DFT results

When SrSnO3 in R-3c is calculated with MS-B86bl, the heat of formation is -2.1 eV atom⁻¹.
We ran PET-OMat-S (machine-learned potential) on K2AgCoH6 in P-3m1 and found that its heat of formation is -0.2 eV atom⁻¹.